DFT results

formula	space group	case	functional	remark	result
4H-silicon carbide	P6_3mc, No. 186	Fe_i, 4H, q = 0, S = 1, approx. C3v	HSE06	-	total net spin on carbon atoms 0.31 electrons; total net spin on iron atoms 1.68 electrons; total net spin on silicon atoms 0.01 electrons
diamond cubic silicon	-	(S_Si + C_Si) complex, +1 charge state, S = 1/2, near-C3v symmetry	PBEsol on HSE06 geometries	sensitive to the k-mesh	total net spin on carbon atoms 0.19 electrons; total net spin on sulfur atoms 0.01 electrons; total net spin on silicon atoms 0.80 electrons
alpha-quartz silica	P3_221, No. 154	(Ge_Si + C_Si) complex, spin-1/2 center with charge +1 and roughly C1 symmetry	PBEsol on HSE06 geometries	-	total net spin on carbon atoms 0.00 electrons; total net spin on germanium atoms 0.00 electrons; total net spin on oxygen atoms 1.01 electrons; total net spin on silicon atoms -0.01 electrons
β-silicon nitride	-	(C_Si + C_Si) complex, spin-1/2 center with charge +1, near-Cs symmetry	r2SCAN on HSE06 geometries	-	total net spin on carbon atoms -0.01 electrons; total net spin on nitrogen atoms 1.01 electrons; total net spin on silicon atoms 0.01 electrons